Formula, System, Theory, Remark, Valence band edge of WS2 relative to the vacuum below the polar layer [eV], Conduction band offset (WS2's edge minus the polar layer's) [eV], Conduction band edge of WS2 relative to the vacuum below the polar layer [eV]
monolayer WS2 on a polar monolayer of α-In2Se3, "√7×√7 on 2×2 cells, rotated by 19°, the polar layer strained to fit, the polar layer's dipole away from WS2, which lies on its sixfold side", rev-vdW-DF2, not checked against measurements, -5.032, 1.615, -3.149